hexagonal La₂O₃(0001) hydroxylated to 10.0 OH groups/nm², surface O atom (bonded to 3 La, and to Hf of the adsorbate; 1.0 Å below the adsorbate-free surface's top heavy atom) beside the adsorbed product of the step O-Hf(C5H5)(NMe2)2* + H2O → O-Hf(C5H5)(NMe2)(OH)* + HNMe2 (earlier: HfCp(NMe2)3 binds at O-H and loses NMe2 as HNMe2), adsorbed at a surface density of 0.83 × 10¹⁴ per cm² by r²SCAN+rVV10 (remark: one of several forms of this termination; the surface is metastable, as it has a lower form; the product may have lower forms) → shortest bond length O-La 2.44 Å, longest bond length O-La 2.53 Å, bond length O-Hf (to the adsorbate) 2.01 Å